compound & symmetry & case & method & mean atomic volume [A^3/atom] \\
\hline
cubic Zr3Rh & Pm-3n, #223 & - & r2SCAN & 19.9 \\
tetragonal Cs2MoOF5 & I4mm, #107 & ε_biax = -3.6% in the (001) plane & PBEsol0 & 20.1 \\
monoclinic La3Bi6SbAs2 & C2/m, #12 & - & PBEsol & 27.9 \\
CaFe2Si2 & I4/mmm & +1% uniaxial strain along [100] & PET-OMat-S (machine-learned potential) & 15.5 \\